Q: What does DFT (PBEsol) give for Cu substituting for Co (site 8 of 8) in Ir3Rh5Co8 [P3m1] (4.17% Cu)?
A: The density of states within about 0.4 eV of the Fermi energy is 1.173 states/eV per atom, the electron spin polarization in an energy window around EF is -20.72 %, the M_tot per cell is 42.55 Bohr magnetons and the maximum site-projected spin moment is 1.817 Bohr magnetons.

Q: What does r2SCAN+SOC give for Ca-site Y (Y(Ca)) in Ca₂CuO₃ [Immm] (Y doping level: 25%)?
A: The density of states within about 0.4 eV of the Fermi energy is 0.231 states/eV per atom.